## normal spinel magnesium aluminate, substitutional zinc impurity at the aluminum site
DD-RSH-CAM results
distance from the Zn atom to its nearest neighbour, O (charge +1): 1.94 Å
displacement of the Zn atom from the lattice site (charge +1): 0.27 Å
distance from the Zn atom to its nearest neighbour, O (charge -1): 2.07 Å
displacement of the Zn atom from the lattice site (charge -1): 0.00 Å